DFT results

PET-MAD-S 1.6+D3(BJ) (machine-learned potential) run on Mg2NbN3 (C2/c) finished: mean κ_lat (T = 300 K) = 27.28 W/mK, direction-averaged lattice contribution to the thermal conductivity at 300 K with every element isotopically pure = 27.68 W/mK
DFT (r2SCAN) run on HfMg2N4Zr (P2/m), (010) in-plane biaxial strain of +3.6% finished: computed Eg^dir = 1.361 eV
LDA+SOC run on GaMnRh2 (Fm-3m), uniaxial [001] strain of -0.75% finished: computed Eg = 0.00 eV
DFT (r2SCAN) run on LiCdBiF6 (P3) (remark: without LO-TO splitting) finished: highest Γ-point phonon frequency = 426 1/cm
PET-OMAD-S (machine-learned potential) run on N4RuTi2Zr (R3m) finished: volume per atom = 9.9 Å³/atom
hybrid DFT (HSE06) run on GaMoZn2 (P4/mmm) finished: volume per atom = 14.4 Å³/atom
r2SCAN+rVV10 run on HgPbS2 (C2/m) finished: mean bond length between the Hg site and its 3 nearest neighbours = 2.734 Å
DFT (PBEsol) run on Te2TlY (R3m) finished: softest optical mode frequency at q = 0 (negative if unstable) = 47.34 1/cm, direction-averaged optical dielectric constant = 11.00, isotropically averaged refractive index n(λ → ∞) = 3.317